Computed values

TaMnNiAl (F-43m) by GGA-PBE → Fermi-level density of states 0.810 states/eV per atom, average electron speed at the Fermi level 2.909 10⁵ m/s, G_VRH 68.60 GPa, Young's modulus E in the Hill approximation 184.5 GPa, stiffness matrix element C11 243.0 GPa, stiffness matrix element C12 175.7 GPa
cubic Cd1 Mo1 Ta2 (Fm-3m, cubic) by WC (remark: doubtful) → Fermi-level density of states 0.206 states/eV per atom, average electron speed at the Fermi level 2.374 10⁵ m/s
trigonal O5 Sb2 Sn2 (P-3m1, trigonal), on the lattice of Ge2Sb2O5 by rVV10 → Fermi-level density of states 0.114 states/eV per atom
rhombohedral ordered Pb3P0.5As1.5 (R-3m, rhombohedral), +1.5% biaxial strain in the (0001) plane, other dimensions held by GGA-PBEsol (remark: doubtful: the k-mesh, or the interpolation on it, may be too coarse) → Fermi-level density of states 0.161 states/eV per atom
tetragonal In2 O6 Sc1 Ti1 (I4/m, tetragonal) by GGA-PBE → Fermi-level density of states 0.247 states/eV per atom
Sr2NbPbO6 (P4/mmm), at 12 GPa by revTPSS → Fermi-level density of states 0.062 states/eV per atom
Sr2TiRuO6 (I4/m) by r²SCAN → Fermi-level density of states 0.221 states/eV per atom, spin polarisation of the electronic states near the Fermi level -100 %, maximum local spin moment 1.136 μ_B
CdGeS2 (I4/mcm), +2.4% biaxial strain in the (001) plane by rev-vdW-DF2 → Fermi-level density of states 0.358 states/eV per atom, E(ε) − E(0) 1.804 meV per atom, ⟨σ_∥⟩ (tension positive) 0.527 GPa
TiNbGe2 (Amm2) by DFT-LDA → Fermi-level density of states 0.526 states/eV per atom, average electron speed at the Fermi level 5.123 10⁵ m/s
Ta4C3N (Fmm2) by GGA-PBEsol → Fermi-level density of states 0.619 states/eV per atom
CdGeN2 (P3m1) by PBEsol+D3(BJ) → Fermi-level density of states 0.115 states/eV per atom
MoP (P63/mmc), +3% biaxial strain in the (0001) plane, other dimensions held by DFT-LDA → Fermi-level density of states 0.431 states/eV per atom, average electron speed at the Fermi level 5.851 10⁵ m/s, E(ε) − E(0) 38.35 meV per atom, ⟨σ_∥⟩ (tension positive) 13.43 GPa